DFT results

ωB97X-D3(BJ) predicts that gaseous SbCl2(OSiMe3)⁻ (doublet, anion of: dichloro(trimethylsiloxo)antimony) has a center–ligand internuclear distance R(Sb–Cl) of 2.594 Å, a Sb–O interatomic distance of 1.954 Å, a Cl–Sb–Cl angle of 164 ° and a Cl-Sb-O bond angle of 87 °.